With HSE06-D3(BJ)//r²SCAN+rVV10, we obtain for the reaction MoF6 → MoF5* + F* on OH-covered wurtzite CoO(0001) (5.7 bridging OH/nm²) as a model for the native oxide on Co (cell footprint 1.40 nm²) (remark: r2SCAN+rVV10 missed its lab check on barriers; a higher saddle may lie on the way; a lower path may exist; includes a rearrangement of the surface; other bonds change too; the saddle may be that of another motion) a reaction barrier from the adsorbed state of 0.39 eV.
With RPBE//rev-vdW-DF2, we obtain for the reaction cyclo[CCH(O)CHCHCHCH]* → cyclo[CCCH(O)CHCHCH]* + H* on Rh(211) a forward barrier E$_{a}$,fwd, referenced to the adsorbed reactant of 0.55 eV.
Calculations on bilayer 1T-SnS$_{2}$ with antiparallel AbC–CbA stacking order (out-of-plane pressure of 2 GPa, stacking labeled bottom to top, anions in uppercase) with rev-vdW-DF2 (remark: not checked against measurements; sensitive to the choice of valence shells) yield an enthalpy difference ΔH with respect to the AbC AcB stacking order of 191.02 meV per unit cell and an interlayer separation measured between the facing planes of atoms of 3.405 Å.
With r²SCAN on r²SCAN+rVV10 geometries, we obtain for a Cl atom (in C2H6ClSi; bonded to Si; accepting an H bond from O) of the adsorbed product of the step O-H* + SiMe3Cl → O-SiMe2Cl* + CH4 on amorphous SiO$_{2}$ bearing 4.1 OH groups per square nanometer (adsorption density 0.69 nm⁻²) (remark: one small patch, and a learned potential made the glass; the surface is metastable, as it has a lower form; the product may have lower forms) an initial-state Bader charge of Cl (no core hole) of -0.76 e, a final-state Bader charge of Cl, including the core-hole charge of 0.01 e and a core-hole-induced increase in the adsorbate's Bader electron count (overestimates CT) of 0.11.
With r2SCAN meta-GGA, we obtain for an O atom (bonded to 2 In and 1 Zn; 2.69 Å from the defect) at interstitial H (charge -1; as H on metal; nearest metals In at 1.8 Å, Zn at 2.0 Å, Zn at 2.4 Å, Zn at 2.5 Å and In at 3.2 Å) in a-InGaZnO$_{4}$ at a low density of 5.24 g/cm³ (remark: not checked against measurements; a learned potential made the glass; usually not the lowest form at this charge; without the cell's charged background, about 0.2 eV higher per unit of positive charge; with the core hole its sign may differ) an initial-state O 1s core-level shift (CLS) from the mean O binding energy in the defect-free film of -0.40 eV and an O 1s binding energy shift without final-state effects, relative to the same atom in the absence of the defect of -0.21 eV.
With r2SCAN meta-GGA, we obtain for an O atom (bonded to 1 In, 1 Ga and 2 Zn; 2.96 Å from the defect) at an O vacancy holding one H (charge +1; as H on metal; the missing O was bonded to 1 Ga and 3 Zn; nearest metals Ga at 1.7 Å, Zn at 2.1 Å, Zn at 2.1 Å, Zn at 2.3 Å and Ga at 3.0 Å) in amorphous indium gallium zinc oxide with an atomic ratio of In:Ga:Zn = 1:3:2 (remark: such values missed their lab check; a learned potential made the glass) an oxygen-17 quadrupolar coupling C_Q of -3.02 MHz and an electric field gradient asymmetry parameter of 0.14.
Calculations on Cu(hfac)(vtms) adsorbed on Al-terminated θ-CuAl2(001) precovered with 5.5 CH3 per nm² (1.83 nm² cell, hfac: hexafluoroacetylacetonate, vtms: vinyltrimethylsilane, SiC5H12) with rev-vdW-DF2 (remark: the surface itself rearranges; the layer rearranges into a higher form than its reference, and a lower one may exist; it may split as it lands) yield a smallest bond length between Cu of the adsorbate and Al of the surface of 2.47 Å, a smallest bond length between O of the adsorbate and Al of the surface of 1.80 Å, a smallest bond length between C of the adsorbate and Al of the surface of 2.24 Å, a max. Cu-C bond length (adsorbate) of 2.15 Å, a maximum C–C bond distance in the adsorbate of 1.52 Å and a max. C-Si bond length (adsorbate) of 1.90 Å.
Calculations on the initial uptake of tricarbonyl(trimethylenemethane)ruthenium after the inhibitor acetylacetone (enol) (100 Pa; a full layer wherever it stays) on Pt(111) (clean) vs. a-SiO$_{2}$ (4.1 OH nm⁻²) (p$_{precursor}$ = 10 Pa) with transition-state theory on r²SCAN+rVV10 (no better than guessing on published processes) (remark: this method missed its lab check on sticking probabilities; first steps on ideal surfaces, not a film's selectivity; one patch of a glass that a learned potential made; the reference surface relaxed to a lower form; the slab has a lower form; this approach missed its lab check on selectivity; uptake on Pt(111) may be too high) yield a log10 of the uptake rate ratio of Pt(111) to SiO$_{2}$ at 150 °C of -12.6.
With r2SCAN meta-GGA, we obtain for V_O + 2 H near the a-HfO$_{2}$/a-InGaZn$_{4}$O$_{7}$ interface (6.7 Å into the a-InGaZn$_{4}$O$_{7}$ from interface 1) (remark: one site in one model; one charge is only metastable; the glass itself may hold the carrier; the passivant doesn't stay bonded at the defect; includes a wider rearrangement of the stack; the same calculation in HSE06 missed its lab check) a trap energy E$_{T}$ − E$_{V}$ for the +4/+2 transition, with respect to the a-InGaZn$_{4}$O$_{7}$ valence band of 1.56 eV.
With PBE0-D3(BJ)//ωB97X-D3(BJ), we obtain for the gas-phase ion-pair formation e⁻ + GaMe2(SiCl3) → GaMe(SiCl3)⁺ + CH3⁻ + e⁻ (remark: not checked against measurements) a thermochemical reaction threshold ΔE(0 K) of 9.60 eV.
Calculations on a vacancy on the hafnium sublattice next to hydrogen in an interstitial position ($\mathrm{V_{Hf}}$–$\mathrm{H_{i}}$) in hafnon (hafnium(IV) silicate) (charge 0, spin 1/2, about C1 symmetry, nucleus: Hf with 8 O at 2.11 to 2.27 Å, 4.17 Å from the atom with the most spin) with DD-PBE0 on HSE06 geometries (remark: this charge is never the stable one) yield an atomic spin population (Voronoi partitioning) of 0.000 electrons.
With ωB97M-V/SMD//B3LYP-D4, we obtain for aqueous-phase Si–O bond scission via O-attack of NH$_{2}$OH on the SiO$_{2}$ model cluster Si(OSiH$_{3}$)F$_{2}$-OSiH$_{3}$ (associative pathway, 3 additional explicit waters, etchant concentration 1 mol/L) (remark: this method missed its lab check) an electronic energy of the entrance-channel complex relative to the separated-reactant asymptote of -39.2 kJ/mol, an electronic energy of transition state 1 (silicon–oxygen bond formation) referenced to the infinitely separated reactants of -33.9 kJ/mol, an electronic energy of INT1 (adduct) relative to the isolated reactants of -66.4 kJ/mol, an electronic energy of the second transition state (formation of the Si–O bond) with respect to the isolated reactants of -40.8 kJ/mol, an electronic energy change on forming the second intermediate (an adduct) from the isolated reactants of -63.5 kJ/mol and a TS3 electronic energy relative to the sum of the isolated reactant energies (3-fold H transfer) of -26.2 kJ/mol.
With transition-state theory on RPBE, we obtain for a single adatom of Mo on Co(0001) with one quarter of its top-layer sites taken by Ga (remark: not checked against measurements; the added element's arrangement is assumed) a hop frequency per pathway in the easiest direction at 25 °C of 0.0055 s⁻¹, a hop frequency per pathway in the easiest direction at 100 °C of 5.9 s⁻¹, a hop frequency per pathway in the easiest direction at 250 °C of 17000 s⁻¹ and a hop frequency per pathway in the easiest direction at 400 °C of 1.4e+06 s⁻¹.
With DD-r²SCAN + one-dimensional multiphonon theory with HSE06 coupling, we obtain for a platinum atom occupying a gallium lattice site (PtGa) in monoclinic gallium sesquioxide (Ga site surrounded by 6 O atoms averaging 2.00 Å away, m$_{tot}$(q = 0) = 1 μB, m$_{tot}$(q = -1) = 0 μB) (remark: a lower electronic state was found; such values missed their lab check badly, and real capture can be far faster) an electron capture cross-section σ$_{n}$ at room temperature via direct multiphonon emission, defect charge q = 0 before capture of 1.7e-16 cm².
With r²SCAN+rVV10, we obtain for one CH4 molecule in a-SiC:H with 42 at.% H (modeled as Si$_{40}$C$_{44}$H$_{60}$) (at one cell's bottleneck, in a ring of 10 Si and 10 C atoms, centred 1.29 Å from the nearest atom of the undisturbed glass, closest contact H to H 1.69 Å, at the transition state) (remark: the glass is a bond-switching model) a q$_{Bader}$(molecule) of -0.02 e, a max. bond length (molecule) of 1.090 Å, a maximum host-atom displacement of 1.49 Å and an E$_{strain}$ (glass) of 1.27 eV.
With r²SCAN+rVV10, we obtain for a free-standing (100) film of 7 cation layers cut from rock salt (Fm-3m) MgO (3×3 cell, bare) (remark: not checked against measurements) an average metal–oxygen bond distance for surface O bonded to 5 cations of 2.10 Å.